DFT results

According to r2SCAN+rVV10, a surface O atom (bonded to H and Hf, and to Zn of the adsorbate; accepting an H bond from O; level with the adsorbate-free surface's top heavy atom) beside intact adsorbed ZnEt2 on (-111)-oriented monoclinic HfO2 after surface hydroxylation (2.3 × 10¹⁴ terminal and 2.3 × 10¹⁴ bridging OH groups/cm²) (areal coverage of 0.76 per square nanometer) has a bonded O–H distance of 0.96 Å, a bonded O–Hf distance of 2.09 Å, a distance from surface O to the bonded Zn atom of the adsorbate of 2.14 Å and a hydrogen-bond distance to the H of the donor O–H group of 2.18 Å.
At the r2SCAN+rVV10 level, a surface O atom (bonded to H and 2 Zr; 0.1 Å above the adsorbate-free surface's top heavy atom) beside reacted H2O2 (split into HO2 (on Zr) and H (on O)) on clean (-111) face of ZrO2 in the monoclinic phase (areal coverage of 0.75 per square nanometer) (remark: other products may be lower) shows a bonded O–H distance of 0.96 Å, a shortest O–Zr bond length of 2.18 Å and a longest O–Zr bond of 2.19 Å.
At the r2SCAN level, the H_i–O_i center in Ge (at the measured lattice, charge +1, C2 symmetry) shows a d(O–H) at the defect (64-atom host supercell, 1 k-point) of 0.976 Å and a net μ_spin of 0 Bohr magnetons.
According to r2SCAN+rVV10, an O atom (bonded to H and C, and to Si of the surface) of intact adsorbed MeOH on surface of dried amorphous SiO2, with exposed Si atoms under strain and 1.4 free OH per square nanometre (areal coverage of 0.69 per square nanometer) (remark: one small patch, and a learned potential made the glass; the surface is metastable, as it has a lower form) has a bonded O–H distance of 0.97 Å, a bonded O–C distance of 1.46 Å, an oxygen–silicon bond distance to the surface of 1.84 Å and a z − z(top heavy atom of the adsorbate-free surface) of 0.1 Å.
According to r2SCAN+rVV10, a surface O atom (bonded to H and 2 Zn; accepting an H bond from O; 0.2 Å above the adsorbate-free surface's top heavy atom) beside the adsorbed product of the step O-H* + InMe3 → O-InMe2* + CH4 on hydroxylated wurtzite ZnO(0001) (5.6 bridging OH/nm²) (areal coverage of 0.92 per square nanometer) (remark: the slab has an unscreened polarization field; the product may have lower forms) has a bonded O–H distance of 0.96 Å, a shortest O–Zn bond length of 2.06 Å, a longest O–Zn bond of 2.08 Å and a hydrogen-bond distance to the H of the donor O–H group of 2.06 Å.
According to r2SCAN+rVV10, an O atom (bonded to H and C; donating an H bond to O) of intact adsorbed acetic acid on pristine surface of amorphous InGaZnO4 (areal coverage of 0.86 per square nanometer) (remark: one small patch, and a learned potential made the glass; at best metastable, as a reacted form is lower) has a bonded O–H distance of 1.09 Å, a bonded O–C distance of 1.28 Å, a H···O distance of the donated hydrogen bond of 1.38 Å and a z − z(top heavy atom of the adsorbate-free surface) of 1.2 Å.
At the r2SCAN+rVV10 level, an O atom (bonded to H and C, and to Ir of the surface; donating an H bond to O) of intact adsorbed acetylacetone (enol) on O-covered Ir(111) (0.25 ML, fcc sites, 2×2) (areal coverage of 0.98 per square nanometer) (remark: a bond of the surface opens) shows a bonded O–H distance of 1.01 Å, a bonded O–C distance of 1.51 Å, an oxygen–iridium bond distance to the surface of 2.13 Å, a H···O distance of the donated hydrogen bond of 1.62 Å and a z − z(top heavy atom of the adsorbate-free surface) of 0.9 Å.
According to r2SCAN+rVV10, a surface O atom (bonded to 2 H and Al; 0.1 Å below the adsorbate-free surface's top heavy atom) beside reacted HCl (split into Cl (on Al) and H (on O)) on a-Al2O3 functionalized with OH at 7.2 groups/nm² (areal coverage of 0.90 per square nanometer) (remark: one small patch, and a learned potential made the glass; the surface is metastable, as it has a lower form; other products may be lower) has a bonded O–H distance of 0.97 Å and a bonded O–Al distance of 2.00 Å.